First-principles data

| Formula | System | Functional | Remark | Harmonic frequency [cm^-1] |
|---|---|---|---|---|
| OH-terminated α-cristobalite SiO$_{2}$(101) with 4.9 single Si-OH groups per nm² | band of the O-H stretch of hydrogen-bonded OH bonded to Si (the higher in wavenumber of 2 such; one mode per cell) at the reacting site after the step O-H* + SiMe3(NC4H8) → O-SiMe2(NC4H8)* + CH4, 1.6 nm² cell | PBEsol | such values missed their lab check in r2SCAN+rVV10; the product may have lower forms | 3265 |